Calculated properties

At the SCAN level, tetragonal ordered LuW0.5Mo0.5 (P4mm, tetragonal) (remark: doubtful: it includes the strain energy of another functional's geometry) shows a formation enthalpy of 0.14 eV/atom.
According to HSE, trigonal H2Zn2O3 (P-3m1, trigonal) has a calculated direct gap Eg,dir of 3.346 eV.
At the r2SCAN+rVV10 level, trigonal SnZnSSe (P3m1, trigonal) shows a formation enthalpy of -0.57 eV/atom.
According to r²SCAN, monoclinic Ag2ZnSiS2Te2 (C2, monoclinic) has a formation enthalpy of -0.38 eV/atom.
According to LDA, monoclinic ruthenium sesquioxide (C2/m, monoclinic) (in the unit cell of V2O3) has a density of states N(E) averaged over approximately EF ± 0.2 eV of 0.500 states/eV per atom.
According to r2SCAN+D3(BJ), monoclinic Se2S (P2_1, monoclinic) ((001) biaxial strain, ε∥ = -3.6%, ε⊥ = 0) (remark: doubtful) has a CBM effective mass of 0.38 m0.
At the TM level, tetragonal Sc5Ag4Al (P4/mmm, tetragonal) ((100)-plane biaxial strain: +1.5%) shows a calculated bandgap of 0.00 eV.
At the LDA level, orthorhombic PdSi2 (Pnnm, orthorhombic) (remark: doubtful: it includes the strain energy of another functional's geometry) shows a formation enthalpy of -0.31 eV/atom.
At the PET-OMAD-S (machine-learned potential) level, Sn3Ge4Si3 (Imm2) shows a formation enthalpy of 0.09 eV/atom.
At the r²SCAN level, AgInSe2 (P1) (remark: doubtful: it includes the strain energy of another functional's geometry) shows a formation enthalpy of -0.48 eV/atom. Measurements on AgInSe2 (I-42d) find a formation enthalpy of -241.8 kJ/mol, or -0.6265 eV/atom.
At the LDA level, tetragonal NaAu3ZrTe4 (P-42m, tetragonal) ((100) biaxial strain, ε∥ = -3.6%, ε⊥ = 0) shows a directionally averaged hole effective mass (harmonic mean) of 0.565 m0.
At the rVV10 level, C4H5BrIN3 (P-1) (remark: doubtful) shows a CBM effective mass of 4.67 m0.
At the GGA-PBEsol level, hexagonal MoIr2 (P6/mmm, hexagonal) shows a density of states N(E) averaged over approximately EF ± 0.2 eV of 0.917 states/eV per atom and an average electron speed at the Fermi level of 5.343 10⁵ m/s.
At the r²SCAN level, tetragonal CdPt5Pd2 (I4/mmm, tetragonal) shows a density of states N(E) averaged over approximately EF ± 0.2 eV of 1.113 states/eV per atom.
At the r2SCANh level, gahnite (zinc aluminate) ((111)-plane biaxial strain: +1.2%) shows a calculated direct gap Eg,dir of 5.440 eV.
At the BEEF-vdW level, cubic Sr2RuAlO6 (Fm-3m, cubic) ((001)-plane biaxial strain: +1%) (remark: not the ground state) shows a density of states N(E) averaged over approximately EF ± 0.2 eV of 0.132 states/eV per atom, a degree of spin polarisation around EF of 31.95 %, a maximum local spin moment of 1.865 μ_B, a strain energy of 1.845 meV per atom and a ⟨σ∥⟩ (tension positive) of 2.738 GPa.